Ba₂InSn(10-1) (P2₁/m), terminated by 2 Ba over InSn by r2SCAN -> surface energy per unit area 0.30 J/m2